{"formula": "Ge₂Si", "sg": "C2/m, No. 12", "xc": "DFT (r2SCAN)", "lattice parameter along the a axis [angstrom]": 13.10, "b-axis length [angstrom]": 3.954, "lattice parameter c [angstrom]": 5.586, "mass density [g/cm3]": 4.399, "avg. NN distance rNN [angstrom]": 2.386, "lattice parameter β (conventional cell) [deg]": 115.2}
{"formula": "MoRu(1 1 0) slab", "sg": "Pm3̄m, No. 221", "case": "8.8 Å thick", "xc": "r²SCAN+D3(BJ)-ATM", "electron work function [eV]": 4.66}
{"formula": "rock-salt TiC", "sg": "Fm-3m", "case": "N substituting for C, 1 in 16", "xc": "AM05", "D(E) averaged from about 0.4 eV below to about 0.4 eV above EF [states/eV per atom]": 0.172}
{"formula": "K2BiAsSnS6", "sg": "P3", "xc": "RPBE", "remark": "doubtful: it includes the strain energy of another functional's geometry", "mixing enthalpy with respect to P3̄ K₂As₂SnS₆ and P3̄ K₂Bi₂SnS₆ [meV/atom]": 25.91}
{"formula": "TaPO₅(1 0 0) slab", "sg": "P4/nmm, No. 129", "case": "16.2 Å thick", "xc": "DFT (PBEsol)", "computed Eg^dir [eV]": 2.858}
{"formula": "InAlAsSb(112̄0) slab", "sg": "P3m1, No. 156", "case": "8.6 Å thick", "xc": "DFT (r2SCAN)", "conduction band minimum below the vacuum level [eV]": 3.81}
{"formula": "θ-Al2Cu", "sg": "I4/mcm", "case": "(100) surface, 11.9 Å film", "xc": "DFT (LDA)", "electron work function [eV]": 4.56}
{"formula": "CSi₃", "sg": "P3m1, No. 156", "xc": "DFT (PBE)", "formation energy [eV atom⁻¹]": 0.30}